{"compound": "monoclinic indium gallium antimonide (In5GaSb6)", "space_group": "Cm, no. 8", "method": "DFT (PBEsol)", "energy of formation [eV per atom]": -0.1}
{"compound": "trigonal ordered Cd0.5Zn0.5O", "space_group": "P3m1, no. 156", "method": "DFT (PBE)", "remark": "doubtful: it includes the strain energy of another functional's geometry", "energy of formation [eV per atom]": -1.2}
{"compound": "indium telluride (InTe)", "system": "atomically thin sheet", "method": "DFT (PBE)", "ionization potential [eV]": 5.1}
{"compound": "monoclinic ordered In0.2Ga0.8As", "space_group": "Cm, no. 8", "method": "DFT (PBE)", "lattice constant a [Å]": 7.164, "lattice constant b [Å]": 4.139, "lattice constant c [Å]": 17.11}
{"compound": "In2AlNP2", "space_group": "P3m1", "system": "(11-20) surface, 5.8 Å film", "method": "PET-OMat-S (machine-learned potential)", "surface energy [J/m²]": 0.7}
{"compound": "indium phosphide (InP)", "system": "(1 1 0) surface, 8.4 Å film", "observed": "bulk InP (sphalerite, F-43m): band gap 1.35 eV (at Γ)", "method": "optB86b-vdW", "computed smallest direct gap [eV]": 1.147}
{"compound": "tetragonal ordered GaP0.6As0.4", "space_group": "I-4m2, no. 119", "system": "(1 0 0) surface, 4.0 Å film", "method": "PBE+D4", "electron affinity [eV]": 3.6}
{"compound": "Hf3ZrS8", "space_group": "P-3m1", "system": "neutral H interstitial, 36-atom cell, from the pure elements", "method": "PBE+D3(BJ)", "defect formation energy [eV]": 0.8}
{"compound": "HP3-SiS2", "system": "(1 1 0) surface, 7.8 Å film", "method": "DFT (PBE)", "computed band gap [eV]": 2.3}
{"compound": "orthorhombic intermetallic CaMg", "space_group": "Cmmm, no. 65", "system": "(1 0 0) surface, 3.9 Å film", "method": "DFT (PBE)", "density of states within about 0.2 eV of the Fermi level [states/eV per atom]": 0.975}
{"compound": "α-Si3N4", "space_group": "P31c", "system": "C substituting for N (site 3 of 4), 1 in 16", "method": "DFT (PBEsol)", "remark": "doubtful: it includes the strain energy of another functional's geometry", "substitution energy [eV]": 3.9}
{"compound": "tetragonal Al4Sb2AsP", "space_group": "P-42m, no. 111", "method": "DFT (PBEsol)", "volume [Å³ per atom]": 25}
{"compound": "β-InGaO3", "system": "(0 0 1) surface, 11.8 Å film", "observed": "bulk InGaO3 (β-Ga2O3 type, C2/m): band gap 3.3 eV (approximate)", "method": "DFT (PBE)", "computed band gap [eV]": 0.6}
{"compound": "orthorhombic In3Ga2PAs4", "space_group": "Imm2, no. 44", "system": "(1 0 0) surface, 4.2 Å film", "method": "PET-OMAD-S (machine-learned potential)", "surface energy [J/m²]": 0.5}
{"compound": "orthorhombic gallium aluminum arsenide (Ga2AlAs3)", "space_group": "Imm2, no. 44", "system": "(1 0 0) surface, 8.1 Å film", "method": "HSE06@PBE", "computed band gap [eV]": 1.7}
{"compound": "Sc5AlN6", "space_group": "C2/m", "method": "DFT-LDA", "remark": "doubtful: it includes the strain energy of another functional's geometry", "energy of formation [eV per atom]": -2.2}